Task: estimate the DFT-r2SCAN result for HgPd2Cu3 (P-3m1).
Answer: density 11.91 g/cm³, mean distance to the nearest neighbour 2.597 Å, lattice constant a 4.291 Å, lattice constant c 5.278 Å, mean distance from Pd to its 8 nearest neighbours 2.622 Å and mean distance from Hg to its 8 nearest neighbours 2.653 Å

Task: estimate the DFT-HSE06 result for sodium telluride (Na$_{2}$Te) (P4/nmm, tetragonal).
Answer: density 3.209 g/cm³, mean distance to the nearest neighbour 3.096 Å, lattice constant a 4.735 Å, lattice constant c 8.013 Å and mean distance from the Na site to its first shell of neighbours 3.469 Å
When Na2Te (fluorite, Fm-3m) is measured, the density is 2.93 g/cm³ (X-ray).